Computed values

* MgCd3Zn2S6, (10-10)-oriented film, ~12 Å slab cut parallel to {11-20} of the hexagonal parent structure, with Te occupying the outermost S sites: r2SCAN meta-GGA ionization potential (IP) 6.2 eV
* Sn3S5Se, S-site Bi (site 2 of 2) in a sheet, 1 out of 20: HISS (remark: doubtful) ionization potential (IP) 6.1 eV
* CuInS2 (copper indium sulfide), (010)-oriented film, film thickness ~8 Å, plane indexed on the ordered lattice, Te replacing the outermost S atoms: HSE06 hybrid DFT ionization potential (IP) 5.8 eV
* CsCNSe(100) slab (Pnma, orthorhombic), 12.1 Å thick: SCAN+rVV10 ionization potential (IP) 5.6 eV